DFT results

A neutral P-on-Ga antisite in GaAl2PAs2 (Cm) (36-atom cell, from the pure elements) was studied in r²SCAN+D4 (remark: doubtful: it includes the strain energy of another functional's geometry), where its formation enthalpy equals 2.9 eV.